| crystal | case | functional | remark | energy relative to the polar Pca21 phase [meV per formula unit] |
|---|---|---|---|---|
| 6.25 cat.% Sc-doped tetragonal Hf<sub>0.5</sub>Zr<sub>0.5</sub>O<sub>2</sub> (P42/nmc) with 1.56% compensating plus 1.56% uncompensated vacancies on the O sites | cell and ions relaxed to zero stress, single Hf<sub>15</sub>Zr<sub>15</sub>Sc<sub>2</sub>O<sub>62</sub> SQS cell | r2SCAN+rVV10 | this method missed its lab check | 24.3 |
| P42/nmc Hf<sub>0.5</sub>Zr<sub>0.5</sub>O<sub>2</sub> containing 6.25 cation% Sn and non-compensating O vacancies on 1.56% of the O sublattice | cell and ions relaxed to zero stress, single Hf<sub>15</sub>Zr<sub>15</sub>Sn<sub>2</sub>O<sub>63</sub> SQS cell | r²SCAN | the same calculation in r2SCAN+rVV10 missed its lab check | 38.6 |
| (Al, F)-codoped Pbcn HfO<sub>2</sub> with 6.25% of the cations replaced by Al and 3.12% of the anions by F | cell and ions relaxed to zero stress, single Hf<sub>30</sub>Al<sub>2</sub>O<sub>62</sub>F<sub>2</sub> SQS cell | r²SCAN | not checked against measurements | -2.8 |
| antiferroelectric orthorhombic (Pbca) Hf<sub>0.5</sub>Zr<sub>0.5</sub>O<sub>2</sub> doped with nitrogen at 9.38% of the anion sites and compensated by vacancies at 4.69% of the oxygen sites | cell and ions relaxed to zero stress, single Hf<sub>16</sub>Zr<sub>16</sub>O<sub>55</sub>N<sub>6</sub> SQS cell | r2SCAN+rVV10 | not checked against measurements; a more distorted form of the stress-free polar phase is lower | -22.0 |